formula & symmetry & case & functional & E_surf [J/m^2] \\
\hline
rhombohedral CdSn₂As₂ & No. 166 & (011̄8) facet & r²SCAN & 0.44 \\
orthorhombic Rh₃B & No. 63 & (011) facet & r²SCAN & 2.24 \\